monoclinic zirconium titanium tin selenide ZrTiSn₂Se₈ (space group P2) by rev-vdW-DF2 → enthalpy of formation -0.74 eV atom⁻¹